First-principles data

| Compound | Case | Theory | Remark | E_TS − E_IS, with the adsorbed state as initial state (IS) [eV] |
|---|---|---|---|---|
| amorphous SiO2 surface bearing 4.1 OH groups per nm² | reaction O-H* + Ru(acac)2(CO)2 → O-Ru(acac)(CO)2* + Hacac (Ru(acac)2(CO)2 = bis(acetylacetonato)dicarbonylruthenium) at a full inhibitor layer of acetic acid (bound by AcOH + OH* → C2H3O2* + H2O; 3.4 per nm²), slab cell with a surface area of 1.45 nm² | ωB97M-V//r2SCAN+rVV10 | not checked against measurements; crowded by its periodic images; from a constrained structure, not a true saddle; one patch of a glass that a learned potential made; other bonds change too; the slab has a lower form | 2.25 |